Computed values

ScTl2InBr6 [R3], Se substituting for Br (site 2 of 2), 1 in 18 by DFT (LDA) => calculated widest gap near the Fermi level 1.301 eV, calculated gap between filled and empty levels 0.071 eV
MgZrN2 [Pnma], (001) surface, 11.1 Å film by DFT-PBEsol => calculated smallest direct gap 1.694 eV
monoclinic Ag₂CO₃ [No. 11], lutetium atom occupying a silver lattice site, 25% Lu by mBEEF => calculated gap between filled and empty levels 0.000 eV
cubic Cu₃Si(111) slab [No. 221], 4.2 Å film by DFT (LDA) => calculated band gap 0.00 eV